{"compound": "ordered Hf0.5Zr0.5O2", "space_group": "Pc", "system": "oxygen-site sulfur, polar orthorhombic phase, Hf and Zr in alternate (001) planes, charge +3, spin 1/2, on the O site with 2 Hf and 1 Zr at a mean 2.11 Å, about C1 symmetry, nucleus: O with 2 Hf at 2.11 to 2.43 Å and 2 Zr at 2.24 to 2.27 Å, 2.54 Å from the atom with the most spin", "method": "HSE06 hybrid DFT", "remark": "this charge is never the stable one", "¹⁷O A_iso [MHz]": -8.16, "axial component of the ¹⁷O hyperfine tensor, (A∥ − A_iso)/2 [MHz]": -4.10, "eQV_zz/h at the ¹⁷O nucleus [MHz]": -1.14, "EFG asymmetry parameter η": 0.62, "N↑ − N↓ in the atom's Voronoi cell [electrons]": 0.023, "spin-up minus spin-down s occupation in the atom's PAW sphere [electrons]": 0.001}
{"compound": "Nb", "space_group": "Im-3m", "system": "free-standing (111) nanofilm (thickness 1.82 nm), 19-atomic-layer-thick film", "method": "PBEsol on rescaled r2SCAN geometries", "remark": "functionals differ widely on its moments", "Fermi-level DOS per atom [states/(eV atom)]": 1.37}
{"compound": "α-cristobalite SiO2(101) with 4.9 single silanols per nm²", "system": "band of the C-C stretch of CH3 bonded to C (the lower in wavenumber of 2 such; one mode per cell) at the reacting site after the step O-H* + Ru(EtCp)(dmpd) → O-Ru(dmpd)* + EtCpH (dmpd = 2,4-dimethylpentadienyl), 1.6 nm² cell", "method": "DFT (PBEsol)", "remark": "the product may have lower forms", "average interatomic distance in the bonds that stretch [Å]": 1.500}
{"compound": "ZrSi2", "space_group": "Cmcm", "system": "magnesium diffusion by exchange with a vacancy, substitutional on the Si site, bound to V_Si, lattice parameters c < a < b", "method": "r2SCAN meta-GGA", "magnesium Bader net charge in the minimum-energy state [e]": 1.50, "Mg magnetic moment in the lowest-energy configuration [μ_B]": 0, "relaxation volume Ω_rel of the lowest-energy state [Å3]": 0.9, "minimum Mg-Si distance in the ground state [Å]": 2.66, "minimum Mg-Zr distance in the ground state [Å]": 2.92}
{"compound": "pristine Pt(111)", "system": "ordered monolayer of the amine C18H39N (R-NH2 → RNH2*, R = octadecyl)", "method": "rev-vdW-DF2", "remark": "this kind of calculation missed its lab check", "surface coverage that minimizes the energy per molecule (out of 3.75, 4.28 and 5) [molecules/nm²]": 3.75}
{"compound": "an O vacancy near the interface of amorphous SiO2 on β-Ga2O3(-201)", "system": "3.8 Å into the β-Ga2O3 from interface 2, at a site bonded to 3 Ga", "method": "HISS", "remark": "one site in one model; the same calculation in HSE06 missed its lab check", "effective correlation energy U_eff at charge state +1 [eV]": -0.79}
{"compound": "monoclinic HfO2", "space_group": "P21/c", "system": "Bi on Hf's site, charge 0, spin 1/2, about C1 symmetry, nucleus: O with 3 Hf at 2.15 to 2.23 Å and 1 Bi at 2.29 Å, 2.29 Å from the atom with the most spin", "method": "HSE06 hybrid DFT", "remark": "this charge is never the stable one", "PAW-sphere p spin population of the atom [electrons]": 0.075}
{"compound": "sapphire (Al2O3)", "system": "aluminum-site niobium, net spin moment: 0 μB for charge +2, 1 μB for charge +1", "method": "DD-r2SCAN", "remark": "such values missed their lab check", "vertical transition energy for radiative electron capture, initial charge state +2 [eV]": 4.42, "vertical photoionisation energy for electron release from charge state +1 [eV]": 7.03, "vertical transition energy for radiative hole capture, initial charge state +1 [eV]": 3.12, "E_abs for hole photoemission to the valence band from q = +2 (vertical) [eV]": 5.73}
{"compound": "amorphous In-Ga-Zn oxide (In:Ga:Zn = 3:2:1)", "system": "In atom (bonded to 6 O; to 5 O without the defect; 2.99 Å from the defect) at an O vacancy (charge +2; the missing O was bonded to 4 In; nearest metals In at 2.2 Å, In at 2.4 Å, In at 2.5 Å, In at 2.5 Å and In at 3.0 Å)", "method": "LAK on r2SCAN geometries", "remark": "such values missed their lab check, which had only other elements; a learned potential made the glass", "indium-115 quadrupolar coupling C_Q [MHz]": 230}
{"compound": "dissociation of adsorbed SiH2Cl2 into adsorbed SiH2Cl and Cl on the Mo-covered, Si-terminated Mo3Si(110) surface (17.7 Mo nm⁻²)", "system": "1.35 nm² of surface per periodic cell", "method": "rev-vdW-DF2", "remark": "this method missed its lab check on clean surfaces' barriers; a reactant or product has no intact minimum; further bonds break past the saddle", "transition-state energy referenced to the vapor-phase reactant [eV]": -1.19}
{"compound": "(0001) face of beta-Si3N4 bearing 6.0 NH2 and 6.0 NH species per square nanometre", "system": "C atom (in C4H10O2Sb; bonded to 2 H, O and C; one of 2 alike) of the adsorbed product of the step N-H* + Sb(OEt)3 → N-Sb(OEt)2* + EtOH, θ = 0.67 nm⁻²", "method": "r2SCAN on r2SCAN+rVV10 geometries", "remark": "the product may have lower forms; less sure, as electrons probably drifted into a level that the hole pulls down", "net Bader charge of the core-ionized carbon atom, core-hole charge included [e]": -0.59, "gain in QTAIM electron population of the adsorbate due to the core hole (exaggerates the charge transfer)": 0.11}
{"compound": "C5H7O2⁻ binding to [Co(C5H7O2)(H2O)4]⁺ in water to give [Co(C5H7O2)2(H2O)2] with release of 2 H2O", "system": "ligand, in any protonation state: acetylacetonate", "method": "ωB97M-V/C-PCM//B3LYP-D4 with no outer waters", "remark": "the same calculation in ωB97M-V/SMD missed its lab check", "log10 of the complex formation constant at 25 °C": 15.6}
{"compound": "non-crystalline Ga-Zn oxide of metal composition Ga:Zn = 1:2", "system": "O atom (bonded to 2 Ga and 1 Zn; 3.82 Å from the defect) at interstitial H (charge +1; as a hydroxyl; nearest metals Ga at 2.4 Å, Zn at 2.5 Å, Zn at 2.5 Å, Zn at 2.7 Å and Zn at 2.7 Å)", "method": "r2SCAN meta-GGA", "remark": "such values missed their lab check; a learned potential made the glass; includes a lasting rearrangement of the glass; the sign means little, as η is near 1", "C_Q (e²qQ/h) of ¹⁷O [MHz]": 4.00, "EFG asymmetry parameter η": 0.92}
{"compound": "electrode reaction [VOF2(OH)(H2O)]⁻ + H2O + H⁺ + e⁻ ⇄ [VF2(OH)2(H2O)2]⁻ (aqueous)", "method": "ωB97M-V/SMD//B3LYP-D4 with 12 explicit outer waters", "remark": "the method's mean absolute error on like measurements is 0.19 V", "E° vs SHE [V]": 0.46}
{"compound": "aqueous reaction Hf(OSiH3)2(OH)-OSiH3 + F⁻ (Hf–O cleavage, Hf silicate cluster model)", "system": "3 additional explicit water molecules, 1 M etchant, pathway in which the metal first binds the incoming group", "method": "PBE0-D3(BJ)/SMD//B3LYP-D4", "remark": "this method missed its lab check; the change with temperature is unreliable; the metal has fewer neighbors than in many solids, so may react far more easily than its film; the metal may hold too few waters; ωB97M-V's barriers on metals are below measured ones; forms with a further bridge, which can be much lower, were left out", "log10(k_Eyring/s⁻¹) per bond at 80 °C with 1 mol/L etchant": 4.1}
{"compound": "the gas-phase oxidative addition CoH(PF3)3 + SiH2Cl2 → CoH2(SiHCl2)(PF3)3", "method": "ωB97X-D3(BJ)", "Hirshfeld charge of Co in the first reactant [e]": -0.18, "length of the reacting Si–H bond in the second reactant [Å]": 1.47, "MBO of the reacting Si–H bond in reactant 2": 0.94, "net atomic charge of Si in the second reactant from Hirshfeld analysis [e]": 0.35}